DFT results

Compound; Symmetry; Theory; Remark; Highest optical phonon frequency at Γ [cm-1]
CsH2I; Pmmn; r²SCAN+D3(BJ); without LO-TO splitting; 4347